Q: What does binary-encounter-Bethe (BEB) theory on Hartree-Fock orbitals with an ωB97M-V threshold give for gaseous GeMe2I (name: iododimethylgermanium) (remark: not checked against measurements)?
A: The σ_ion (total, electron impact, 8 eV) is 0.0505 Å², the σ_ion (total, electron impact, 10 eV) is 0.466 Å², the σ_ion (total, electron impact, 12 eV) is 1.67 Å², the σ_ion (total, electron impact, 15 eV) is 3.80 Å², the σ_ion (total, electron impact, 20 eV) is 7.32 Å² and the σ_ion (total, electron impact, 30 eV) is 11.7 Å².